hexagonal Ba$_{3}$GaN$_{3}$ in P6$_{3}$/m, hexagonal by r2SCAN+rVV10 -> shear modulus 25 GPa, Young's modulus 64 GPa
rhombohedral CaScHf$_{2}$N$_{4}$ in R$\bar{3}$m, rhombohedral by r²SCAN -> shear modulus 162 GPa, Young's modulus 386 GPa
hexagonal BaAuAs in P6$_{3}$/mmc, hexagonal by r²SCAN -> shear modulus 34 GPa, Young's modulus 85 GPa
tetragonal NiAuAl in P4/nmm, tetragonal by r2SCAN+rVV10 -> shear modulus 32 GPa, Young's modulus 91 GPa
rhombohedral In$_{6}$Zr$_{9}$N$_{13}$ in R3m, rhombohedral by r²SCAN -> shear modulus 57 GPa, Young's modulus 148 GPa
rhombohedral KScZr$_{2}$O$_{2}$N$_{2}$ in R$\bar{3}$m, rhombohedral by r²SCAN -> shear modulus 98 GPa, Young's modulus 243 GPa
triclinic Li$_{3}$Y$_{7}$Ge$_{2}$S$_{8}$ in P1, triclinic by r²SCAN -> shear modulus 40 GPa, Young's modulus 98 GPa
hexagonal SrZnSi in P6$_{3}$/mmc, hexagonal by DFT-LDA -> shear modulus 42 GPa, Young's modulus 103 GPa
cubic Y$_{3}$InAs$_{4}$ in Pm$\bar{3}$m, cubic by r²SCAN -> shear modulus 45 GPa, Young's modulus 113 GPa
monoclinic Sr$_{3}$Bi$_{4}$O$_{9}$ in P2$_{1}$/m, monoclinic by r2SCAN+rVV10 -> shear modulus 29 GPa, Young's modulus 74 GPa
triclinic RbLiSn$_{2}$ in P$\bar{1}$, triclinic by r2SCAN+rVV10 -> shear modulus 7 GPa, Young's modulus 18 GPa
Cs2PbHf2O6 in P21 by r²SCAN -> shear modulus 25 GPa, Young's modulus 66 GPa